DFT results

## an isolated pair of neutral K and Mo atoms, lowest electronic state found, spin-unrestricted
scalar-relativistic LDA results
remark: unlike r2SCAN's
net number of unpaired spins (1.8 Å apart): 3